Simulation summary

formula; space group; case; functional; conduction band minimum below the vacuum level [eV]
tetragonal LiYS2(101) surface; I41/amd; 9.7 Å slab; WC; 3.3
InGaTe3; P21/c; (001) surface, 22.1 Å film; DFT-PBEsol; 4.4